Q: What does r²SCAN, Reuss's bound at 300 K give for Li3Pd2Tl4 (P-3m1)?
A: The bulk modulus in the Reuss approximation at T = 300 K from the r2SCAN meta-GGA is 50.0 GPa.

Task: estimate the DFT-r2SCAN result for Th4P3 (Pm-3m).
Answer: volume per atom 27.8 Å³ per atom

Task: estimate the DFT-r2SCAN result for the (001) surface of Fe2CoPt (P4/mmm).
Answer: surface energy 2.35 J/m^2

Q: What does DFT-r2SCAN give for BaOSZn (P63mc)?
A: The G is 26 GPa and the Young's modulus (Y) is 69 GPa.

Q: What does DFT-r2SCAN give for FePd6 (C2/m)?
A: The formation energy from the elements is -0.11 eV per atom.

Task: estimate the DFT-r2SCAN result for Hf3N4Sc (Cmmm).
Answer: G 181 GPa and Young's modulus (Y) 442 GPa

Q: What does DFT-r2SCAN give for BaLaO9Si3Tl (Cc)?
A: The net magnetization is 0.00 Bohr magnetons per atom.

Task: estimate the r²SCAN0 result for HfO3Rb2 (P21).
Answer: calculated min. direct gap 5.53 eV, density ρ 5.11 g/cm3 and decomposition energy ΔEd (compound minus competing phases) 79 meV atom⁻¹